First-principles data

Within r²SCAN, Pt6AuIn (P4/mmm, No. 123) is found to have an interband ε2 (0.5 eV) of 96, an interband ε2 (0.75 eV) of 69, an interband ε2 (1 eV) of 37, an interband ε2 (1.25 eV) of 30, an interband ε2 (1.5 eV) of 27 and an interband ε2 (2 eV) of 22.
C24H20N2O6 (P-1, No. 2) was studied in r2SCAN + spin-orbit coupling, where its valence spin splitting equals 0.00 meV, its valence spin splitting coefficient α equals 0.00 eV Å, its conduction spin splitting equals 0.00 meV and its conduction spin splitting coefficient α equals 0.00 eV Å.
Within r²SCAN, TiV2B4 (Immm, No. 71) is found to have a reflectance (450 nm) of 48 %, a reflectance (550 nm) of 52 %, a reflectance (633 nm) of 54 % and a reflectance (650 nm) of 55 %.
Within r²SCAN, Y5Ga6 (Cmmm, No. 65) is found to have a shear modulus of 51.5 GPa, a Young's modulus of 125 GPa, a Poisson ratio of 0.22, a density of 5.64 g/cm³, a hydrostatic bulk modulus of 73.8 GPa and a universal anisotropy index of 0.28.
La2AgIn (Fm-3m, No. 225) was studied in r²SCAN, where its absorption of a small sphere in water (400 to 700 nm) equals 21 μm²/μm³ and its absorption of a small sphere in water (700 to 1350 nm) equals 5.7 μm²/μm³.
Within r²SCAN, BaTi2As2O (P4/mmm, No. 123) is found to have an electrons per atom (filled shells, Ba 5p) of 6.0, a band centre from the Fermi level (filled shells, Ba 5p) of -14.17 eV, an electrons per atom (filled shells, Ti 3d) of 2.6, a band centre from the Fermi level (filled shells, Ti 3d) of -2.77 eV, an electrons per atom (filled shells, As 4s) of 1.7 and a band centre from the Fermi level (filled shells, As 4s) of -10.86 eV.
Within r2SCAN+rVV10, Cs3K2InCl6 (C2/m, No. 12) is found to have an energy of formation of -2.1 eV/atom.
Mg4AgIn3 (P4/mmm, No. 123) was studied in r²SCAN, where its mean Bader charge (Mg) equals 1.47 e, its mean Bader charge (Ag) equals -1.81 e and its mean Bader charge (In) equals -1.35 e.
FeHBr4 (Cc) was studied in r2SCAN+U+rVV10 shifted to the HSE06 gap, where its refractive index at long wavelengths equals 1.96, its electronic permittivity equals 3.83, its refractive index at 589 nm equals 2.11, its birefringence at long wavelengths equals 0.178, its birefringence at 589 nm equals 0.214 and its onset of direct absorption at 1 per μm equals 2.76 eV.
Within r²SCAN, SrRuGa3 (C2/m) is found to have an elastic constant (C44) of 22.4 GPa, an elastic constant (C55) of 45.8 GPa, an elastic constant (C66) of 63.7 GPa, an elastic constant (C15) of -17.5 GPa, an elastic constant (C25) of -11.5 GPa and an elastic constant (C35) of 2.7 GPa.
Within r²SCAN, C14H10Cl2N4 (C2/c) is found to have a r2SCAN gap without the coupling of 2.56 eV.
Au2ZnSn2 (P2_1/m, No. 11) was studied in r²SCAN, where its bulk modulus equals 75 GPa.
BaSrAs6 (Cm, No. 8) was studied in r2SCAN+rVV10, where its elastic constant (C46) equals 2.1 GPa.
Within HSE06, Ag2PbIrCl8 (P2/m, No. 10) is found to have a theoretical gap of one spin of 2.95 eV.
Au3Ga2Bi (Pmmn, No. 59) was studied in HSE06, where its theoretical band gap with spin-orbit coupling equals 0.00 eV.
Within r2SCAN+rVV10, Li2PtBr6 (P-31m, No. 162) is found to have an energy of formation of -1.0 eV/atom.
Within r²SCAN, CaCo4Ga8 (I4/mmm, No. 139) is found to have a log moment slope with log volume of 2.95 and a hydrostatic bulk modulus of 107 GPa.
K3Al2Sb3 (Cmcm, No. 63) was studied in r2SCAN+rVV10, where its band centre from the valence band top (filled shells, Sb 5p) equals -1.86 eV.
CsKGeSe3 (C2/m) was studied in r2SCAN + spin-orbit coupling, where its valence spin splitting equals 0.00 meV, its valence spin splitting coefficient α equals 0.00 eV Å, its conduction spin splitting equals 0.00 meV and its conduction spin splitting coefficient α equals 0.00 eV Å.
C7H8CuIN2O (P-1, No. 2) was studied in r2SCAN+rVV10, where its energy of formation equals -0.1 eV/atom.
Ba3MgZn (Cmcm) was studied in r²SCAN, where its wavelength (dip in reflectance) equals 610 nm and its reflectance (dip in reflectance) equals 49 %.
Within r2SCAN+rVV10, La5AgSe8 (I-4) is found to have a gap slope with pressure of -16.4 meV/GPa, a theoretical gap slope with log volume of 1.08 eV, a theoretical least direct gap slope with log volume of 1.36 eV and a hydrostatic bulk modulus of 65.4 GPa.
Within r²SCAN, Pr4Y11S22 (C2/m, No. 12) is found to have an electrons per atom (filled shells, Pr 5d) of 1.8, an electrons per atom (filled shells, Y 4d) of 1.7, an electrons per atom (filled shells, S 3p) of 4.8 and a band centre from the Fermi level (filled shells, S 3p) of -3.89 eV.
Within r²SCAN, CoNiSn6 (C2/m, No. 12) is found to have a mean Bader basin volume (Co) of 14.5 Å³, a mean Bader basin volume (Ni) of 14.7 Å³ and a mean Bader basin volume (Sn) of 24.5 Å³.